DFT results

- SnGe₃ (tin germanide) in Pmm2, orthorhombic: vdW-DF2 density of states N(E) averaged over approximately EF ± 0.2 eV 0.041 states/eV per atom
- Ca₂Mg₃Au₂Ga intermetallic in Cm, monoclinic: GGA-PBEsol density of states N(E) averaged over approximately EF ± 0.2 eV 0.490 states/eV per atom, VRH shear modulus G 21.28 GPa, Hill Young's modulus EH 56.15 GPa, isotropic Poisson ratio (VRH) 0.319, isotropic aggregate VP 3.731 km/s, polycrystalline shear wave velocity 1.922 km/s
- MgB in R-3m, (11-20) surface, 6.2 Å film: GGA-PBEsol (remark: doubtful) density of states N(E) averaged over approximately EF ± 0.2 eV 0.355 states/eV per atom
- MgZrRh intermetallic in Pnma, orthorhombic, (010) facet, 9.4 Å film: r2SCAN meta-GGA density of states N(E) averaged over approximately EF ± 0.2 eV 0.568 states/eV per atom
- Ir₂Pt intermetallic in I4/mmm, tetragonal, (100) facet, 6.8 Å film: GGA-PBEsol density of states N(E) averaged over approximately EF ± 0.2 eV 1.534 states/eV per atom
- Sc₃Ga₂N₅ (scandium gallium nitride), (001) film, about 8 Å thick ({110} on the underlying cubic axes), with As for the outermost N: optB88-vdW density of states N(E) averaged over approximately EF ± 0.2 eV 0.297 states/eV per atom
- MgY2Sc in P4mm, (110) surface, 12.4 Å film: HSE06 hybrid DFT density of states N(E) averaged over approximately EF ± 0.2 eV 1.124 states/eV per atom
- ZrIn2Al in I4/mmm, (100) surface, 6.2 Å film: HSE06 hybrid DFT density of states N(E) averaged over approximately EF ± 0.2 eV 0.504 states/eV per atom